Simulation summary

- Pb3Bi2Te6 in #166: rVV10 C13 27.49 GPa, C33 49.62 GPa, C44 32.03 GPa, Poisson's ratio (Voigt–Reuss–Hill average) 0.256
- Ba2SeH2 in #139: DFT (PBEsol) C13 22.39 GPa, C33 61.41 GPa, C44 15.00 GPa, Poisson's ratio (Voigt–Reuss–Hill average) 0.289, v_L (polycrystal) 3.500 km s⁻¹, transverse wave speed c_T in a polycrystalline solid 1.908 km s⁻¹
- Ta3In in #123: HSE06 hybrid DFT C13 120.7 GPa, C33 238.1 GPa, C44 106.6 GPa, Poisson's ratio (Voigt–Reuss–Hill average) 0.282, v_L (polycrystal) 4.430 km s⁻¹, transverse wave speed c_T in a polycrystalline solid 2.440 km s⁻¹
- Mg2AgGaTe4 in I-42m: DFT (PBEsol) C13 35.49 GPa, C33 52.79 GPa, C44 17.82 GPa, Poisson's ratio (Voigt–Reuss–Hill average) 0.351, v_L (polycrystal) 3.517 km s⁻¹, transverse wave speed c_T in a polycrystalline solid 1.685 km s⁻¹
- Al5PAs4 in #119: DFT (PBEsol) C13 56.63 GPa, C33 111.3 GPa, C44 52.78 GPa, Poisson's ratio (Voigt–Reuss–Hill average) 0.270, empirical-model Hv 6.148 GPa, v_L (polycrystal) 6.113 km s⁻¹
- Cs2SrMgBi2 in #115: HSE12 C13 9.78 GPa, C33 23.46 GPa, C44 5.91 GPa, Poisson's ratio (Voigt–Reuss–Hill average) 0.270, v_L (polycrystal) 2.372 km s⁻¹, transverse wave speed c_T in a polycrystalline solid 1.331 km s⁻¹
- LuCuOS in R-3m: DFT (PBEsol) C13 82.70 GPa, C33 215.4 GPa, C44 62.14 GPa, Poisson's ratio (Voigt–Reuss–Hill average) 0.304, v_L (polycrystal) 5.029 km s⁻¹, transverse wave speed c_T in a polycrystalline solid 2.668 km s⁻¹
- KScTe2 in #194: HSEsol C13 19.56 GPa, C33 59.99 GPa, C44 20.16 GPa, Poisson's ratio (Voigt–Reuss–Hill average) 0.250, v_L (polycrystal) 3.719 km s⁻¹, transverse wave speed c_T in a polycrystalline solid 2.147 km s⁻¹